DFT results

With HISS, we obtain for vanadium cobalt silicide (VCoSi) in P-62m a N(E) within ~0.4 eV of E_F of 0.151 states/eV per atom, a spin polarization around the Fermi energy of 21.19 % and a largest on-site spin moment of 1.564 μB.
Calculations on neutral V_La (8-fold site) in Mg-La-Ag compound Mg3La4Ag in P4/mmm (supercell size: 32 atoms) with PBEsol yield a N(E) within ~0.4 eV of E_F of 1.092 states/eV per atom.
Calculations on neutral Sc_Mn in scandium manganese germanide (ScMnGe) in P31m (supercell size: 27 atoms) with HSE06 yield a N(E) within ~0.4 eV of E_F of 0.347 states/eV per atom, a spin polarization around the Fermi energy of -63.00 %, a net spin magnetization integrated over the cell of 29.35 μB and a largest on-site spin moment of 4.097 μB.
With PBEsol, we obtain for calcium yttrium nickel arsenide (CaYNi2As2) in P-3m1 a N(E) within ~0.4 eV of E_F of 0.557 states/eV per atom.
With r²SCAN+rVV10, we obtain for lanthanum iridium nickel antimonide (La2IrNi4Sb3) in P-4m2 a N(E) within ~0.4 eV of E_F of 0.874 states/eV per atom.
Calculations on Pd3Pb2Te2 in Pmmn with r²SCAN+rVV10 yield a N(E) within ~0.4 eV of E_F of 0.310 states/eV per atom.
With r²SCAN+D3(BJ)-ATM, we obtain for a neutral Ru-on-Ge antisite in Zr4Ru7Ge6 in Im-3m (34-atom cell) a N(E) within ~0.4 eV of E_F of 0.516 states/eV per atom.
Calculations on Hg_Al in Hf-Nb-Al compound HfNb2Al2 in P4/mbm (1 out of 12) with r2SCAN yield a N(E) within ~0.4 eV of E_F of 0.666 states/eV per atom.